Computed values

| Formula | Space group | Case | Functional | Remark | Result |
|---|---|---|---|---|---|
| RuAl | #221 | cleavage along the (110) plane, interlayer spacing 2.11 Å at the cut, mixed Ru/Al termination on both faces | PBEsol on rescaled r2SCAN geometries | not checked against measurements; may be of another magnetic state | relaxed cleavage energy (sum over both faces, 1×1 cell) 5.06 J/m^2; unrelaxed work of separation (both surfaces combined) 5.06 J/m^2; maximum traction under rigid separation (estimated at the r2SCAN peak-traction opening) 34.9 GPa |
| Al | #225 | cleavage fracture on a (111) plane decorated with Ca_Al substitutional defects, Ca areal density 3.63 nm⁻², i.e. 1 per 4 in-plane primitive cells, uncharged cell, interlayer spacing 2.30 Å at the cut | DFT (r2SCAN) | not checked against measurements | relaxed W$_{sep}$ (total for the two surfaces) 1.151 J/m^2 |
| TiC | #225 | cleavage along the (111) plane, cleavage between adjacent C and Ti planes spaced 1.25 Å apart | RPBE on rescaled r2SCAN geometries | not checked against measurements; may be of another magnetic state | relaxed cleavage energy (sum over both faces, 1×1 cell) 9.11 J/m^2; unrelaxed work of separation (both surfaces combined) 10.90 J/m^2; maximum traction under rigid separation (estimated at the r2SCAN peak-traction opening) 71.2 GPa |
| Cu | #225 | cleavage fracture on a (111) plane decorated with Y_Cu substitutional defects, Y areal density 4.52 nm⁻², i.e. 1 per 4 in-plane primitive cells, uncharged cell, interlayer spacing 2.06 Å at the cut | r2SCAN+rVV10 on r2SCAN geometries | not checked against measurements | relaxed W$_{sep}$ (total for the two surfaces) 2.07 J/m^2 |
| AuAl$_2$ | #225 | cleavage along the (110) plane, fluorite phase, cleavage across a 2.12 Å interlayer gap, exposing gold and aluminum on each face | PBEsol on rescaled r2SCAN geometries | not checked against measurements | relaxed cleavage energy (sum over both faces, 1×1 cell) 2.66 J/m^2; unrelaxed work of separation (both surfaces combined) 2.67 J/m^2; maximum traction under rigid separation (estimated at the r2SCAN peak-traction opening) 18.4 GPa |
| VAl$_3$ | #139 | cleavage along the (001) plane, D022 structure, cut between atomic planes 2.06 Å apart, with Al outermost on one side and V and Al on the other | PBEsol on rescaled r2SCAN geometries | not checked against measurements; may be of another magnetic state | relaxed cleavage energy (sum over both faces, 1×1 cell) 4.40 J/m^2; unrelaxed work of separation (both surfaces combined) 4.58 J/m^2; maximum traction under rigid separation (estimated at the r2SCAN peak-traction opening) 28.5 GPa |
| TiSi2 | Fddd | cleavage on the (111) plane, C54 structure, axes b < a < c, cut between atomic planes 0.28 Å apart, with Si outermost on both sides | r2SCAN+rVV10 on r2SCAN geometries | not checked against measurements | relaxed cleavage energy (sum over both faces, 1×1 cell) 3.74 J/m^2 |
| WSi$_2$ | #139 | cleavage along the (100) plane, C11b phase, cleavage at an interlayer spacing of 1.61 Å, mixed W/Si termination on both faces | r2SCAN+rVV10 on r2SCAN geometries | not checked against measurements | relaxed cleavage energy (sum over both faces, 1×1 cell) 6.36 J/m^2; unrelaxed work of separation (both surfaces combined) 6.67 J/m^2; maximum traction under rigid separation (estimated at the r2SCAN peak-traction opening) 46.1 GPa |